Benchmark for Cs2SnCl2I2 (I4/mmm)

Lattice constant c: calculated: DFT-r2SCAN 19.11 Å; DFT-HSE06 19.31 Å | expt.: 18.898 Å (single crystal, 293 K, single-crystal X-ray diffraction)
Band gap: calculated: HSE12s 2.09 eV; TPSS 1.65 eV; TM 1.61 eV; WC 1.51 eV; TASK 2.48 eV; DFT (LDA) 1.17 eV; DFT-r2SCAN 1.77 eV; B1WC 2.30 eV; DFT-HSE06 2.17 eV; r2SCAN+rVV10 1.79 eV; HISS+SOC 2.11 eV; DFT-PBEsol 1.32 eV; PBEsol+D3 1.52 eV | expt.: 2.62 eV
Lattice constant a: calculated: DFT-HSE06 5.64 Å; DFT-r2SCAN 5.61 Å | expt.: 5.59 Å (single crystal, 293 K, single-crystal X-ray diffraction)